Calculated properties

HISS run on wurtzite zinc monoxide, Sb_{Zn} center, spin-polarized, total moment 1 μB at charge state +2 and 0 μB at charge state +1 (remark: one charge is never the lowest (negative U); this method missed its lab check) finished: transition level above valence band (+2/+1) = 1.94 eV, transition level below conduction band (+2/+1) = 1.52 eV
PBEsol on HSE06 geometries run on monoclinic ZrO2 (P21/c), La on Zr's site next to Ti on Zr's site, charge 0, spin 1/2, about C1 symmetry (remark: a lower, rearranged state exists) finished: net spin on all the La atoms = 0.01 electrons, net spin on all the O atoms = 1.01 electrons, net spin on all the Ti atoms = -0.01 electrons, net spin on all the Zr atoms = -0.02 electrons
DFT-HSE06 run on diamond-cubic germanium, Ga_{Ge}-N_{Ge} complex, lowest-energy configuration for each charge state finished: relaxation volume (charge -1, Fermi level at the valence band top) = -22.5 Å³, relaxation volume (charge -1, Fermi level at the conduction band bottom) = -30.7 Å³, slope of the formation energy with tensile biaxial strain in the (001) plane (charge -1, Fermi level at the valence band top) = 132 meV/%, slope of the formation energy with tensile strain under uniaxial stress along [110] (charge -1, Fermi level at the valence band top, minimum over orientations) = 57 meV/%, slope of the formation energy with tensile strain under uniaxial stress along [110] (charge -1, Fermi level at the valence band top, maximum over orientations) = 73 meV/%
DFT-HSE06 run on zinc-blende GaAs (F-43m), O on As's site next to a vacancy of As, net spin 1 μB at charge -1 and 0 μB at charge -2, in a metastable form at charge -1 (remark: one charge is never the lowest (negative U); the same atoms are lower as another defect; one vibration describes it poorly; such barriers missed their lab check, and real ones can be far lower) finished: classical capture barrier from the configuration-coordinate curves (electron capture at charge -1) = 0.04 eV, Marcus capture barrier (electron capture at charge -1) = 0.01 eV, Marcus capture barrier (hole capture at charge -2) = 0.21 eV
RPBE on rescaled r²SCAN geometries run on copper (Fm-3m), (111) cleavage through a layer of substitutional Ag on Cu sites, silver sheet concentration 2.01/nm², equivalent to 1 in every 9 primitive planar cells, neutral supercell, split at an interlayer distance of 2.06 Å (remark: the same calculation in r2SCAN missed its lab check) finished: change in the relaxed work of separation per Ag atom (its segregation energy from the crystal to the new surface, negative if it embrittles) = -0.48 eV, relative change in the relaxed work of separation (from the pure crystal's) = -6.6 %
DFT-r2SCAN run on HfAl (Cmcm), C_{i}-V_{Al} complex, in a hole beside the vacant site finished: relaxation volume (192-site supercell) = -0.1 Å³, distance from the defect atom to the nearest Al atom = 2.09 Å, distance from the C defect atom to the center of the vacant site = 2.06 Å
DFT-r2SCAN run on amorphous mixed oxide of indium, gallium and zinc in the atomic proportions 2:3:1, O atom (neighbours Ga at 1.83 Å (which has 4 O), Ga at 1.86 Å (4 O), Ga at 1.92 Å (5 O)), melt-quench model no. 8, without defects (remark: not checked against measurements; a learned potential made the glass) finished: initial-state O 1s binding-energy shift (relative to its element's mean in the defect-free film) = 0.23 eV
PBEsol ΔSCF on HSE06 geometries run on bixbyite-In2O3(001)/a-Al2O3 heterostructure, O atom (bonded to 1 H at 0.97 Å and 2 Al at 1.83 to 1.90 Å; bonded to the added H; 1.7 Å into the amorphous Al2O3 from the interface) at W on In's site with added H (charge +4; at the interface) in a stack (remark: atoms' shifts narrowly missed their lab check; one small model of the interface; includes a wider rearrangement of the stack) finished: core-level O 1s binding-energy shift (relative to the same atom without the defect) = 3.00 eV, initial-state part of the O 1s shift (relative to the same atom without the defect) = 2.49 eV, final-state (screening) part of the O 1s shift (relative to the same atom without the defect) = 0.51 eV